According to DFT-PBEsol, La3Ge7 [Cmmm, orthorhombic] has a density of states N(E) averaged over approximately E_F ± 0.2 eV of 0.500 states/eV per atom.
According to DFT (LDA), LiAg7 [Fm-3m] (+4.5% shear strain between [001] and [110]) has a calculated energy band gap of 0.00 eV.